formula; space group; case; method; calculated E_gap (HOMO-LUMO) [eV]
Cu4Ga3AlO8; No. 10; lead on the copper site (Pb_Cu) (site 1 of 2), substituted fraction x = 1/8; DFT-PBEsol; 0.000